GGA-PBEsol gives V6Mo3MnCr2 [Cmmm] an enthalpy of formation of -0.1 eV/atom.
GGA-PBEsol gives Pb4Sr2Te5S [No. 12] an enthalpy of formation of -0.8 eV/atom.
SCAN predicts that VSi [No. 198] has an enthalpy of formation of -0.4 eV/atom.
PET-MAD-S 1.6 (machine-learned potential) gives Au3Ca2 [No. 164] an enthalpy of formation of -0.6 eV/atom.
GGA-PBEsol gives Hg6CdSe7 [No. 160] an enthalpy of formation of -0.3 eV/atom.
optB88-vdW gives AlSiP [R3m] (remark: doubtful: it includes the strain energy of another functional's geometry) an enthalpy of formation of -0.4 eV/atom.
PET-OMat-S (machine-learned potential) predicts that Cd3ZnSeS2Te [No. 8] has an enthalpy of formation of -0.6 eV/atom.
LDA gives Hg4S2SeTe [No. 8] (remark: doubtful: it includes the strain energy of another functional's geometry) an enthalpy of formation of -0.2 eV/atom.